* 5-atom tungsten nucleus on the clean IrO2(110) surface, lowest form found, unreacted with the surface: r2SCAN+rVV10 (remark: this method missed its lab check; rests on an intact structure that is metastable against reacting with the surface; the thin slab distorts) formation energy per metal atom (reference: bulk metal) 1.11 eV, cohesive energy per atom of the adsorbed cluster, including its bonding to the surface, vs. free atoms (positive = bound) 7.24 eV, reaction energy for dissociation into adsorbed fragments of 3 and 2 atoms 0.15 eV
* Ag_2 cluster on α-cristobalite SiO2(101) (2.4 OSiMe3/nm², 2.4 OH/nm²), lowest form found, unreacted with the surface: PBEsol (remark: the same calculation in r2SCAN+rVV10 missed its lab check; may include a change of the surface itself; an atom lies within the surface; the flat form isn't level) formation energy per metal atom (reference: bulk metal) 1.80 eV, cohesive energy per atom of the adsorbed cluster, including its bonding to the surface, vs. free atoms (positive = bound) 1.29 eV
* 3-atom Ir cluster on Cl-covered Si(100)-(2×1), each dimer atom bearing one Cl, lowest form found, including any reaction with the surface: PBEsol (remark: the same calculation in r2SCAN+rVV10 missed its lab check; may include a change of the surface itself; an atom lies within the surface; the lowest form lies wholly beneath the top layer; it reacts with the surface, and a lower structure may well be missing) formation energy per metal atom (reference: bulk metal) 0.54 eV
* 3-atom Co cluster on the bare, p(2×2)-reconstructed Ge(100) surface with buckled dimers, lowest form found, including any reaction with the surface: PBEsol (remark: the same calculation in r2SCAN+rVV10 missed its lab check; an atom lies within the surface; it reacts with the surface, and a lower structure may well be missing) formation energy per metal atom (reference: bulk metal) 0.13 eV